| crystal | space group | system | theory | remark | result | experiment |
|---|---|---|---|---|---|---|
| orthorhombic ordered Ba0.5Ca0.5PdO3 | Amm2, no. 38 | - | DFT (PBEsol) | - | volume per atom 12.2 Å³/atom | - |
| tetragonal Zn4CuIr | P4/mmm, no. 123 | - | hybrid DFT (HSE06) | - | enthalpy of formation 0.05 eV/atom | - |
| trigonal AlWN2 | P3m1, no. 156 | - | DFT (PBEsol) | - | calculated band gap 0.00 eV | - |
| tetragonal In2SrSe4 | I422, no. 97 | - | WC | - | B_0 32 GPa | - |
| In2GaBi3 | Cm | - | DFT (r2SCAN) | - | lowest zone-center optical phonon frequency (negative if imaginary) 26.17 cm⁻¹ | - |
| orthorhombic Ta2TiGe6 | C222, no. 21 | - | HSE03 | - | volume per atom 15.9 Å³/atom | - |
| Cs2Sn2PSb | P3m1 | - | DFT (r2SCAN) | - | enthalpy of formation -0.40 eV/atom | - |
| rhombohedral RhKS2 | R-3m, no. 166 | - | PET-MAD-S 1.6 (machine-learned potential) | - | elastic modulus C44 46.12 GPa; Poisson's ratio (Voigt–Reuss–Hill average) 0.243; polycrystalline P-wave velocity 5.538 km s⁻¹; transverse wave speed c_T in a polycrystalline solid 3.228 km s⁻¹; Debye temperature derived from elastic moduli 393.2 K | - |
| trigonal InLiCs2F6 | P-3m1, no. 164 | shear strain of +0.75% between the [11-20] and [0001] directions | DFT (PBEsol) | - | E_strain 0.012 meV/atom; tangential stress 0.028 GPa | - |
| hexagonal FeSi (iron monosilicide) | P63/mmc, no. 194 | - | MN12-SX | - | net magnetic moment μ 1.13 μB/atom | FeSi (phase not stated): saturation moment per atom 0.1 μB (5 K, disordered alloy, per Fe atom, magnetisation measurements) |
| MgHfPd2 | Fm-3m | +1% biaxial strain in the (111) plane | hybrid DFT (HSE06) | - | DOS near E_F (about ±0.2 eV) 0.453 states/eV per atom; average electron speed at the Fermi level 7.651 10⁵ m/s; E_strain 2.045 meV/atom; average in-plane stress (σ_xx + σ_yy)/2 (tensile > 0) 1.883 GPa | - |
| monoclinic Au2AsPS8 | C2, no. 5 | - | DFT (r2SCAN) | doubtful | static ε_r 9.4 | - |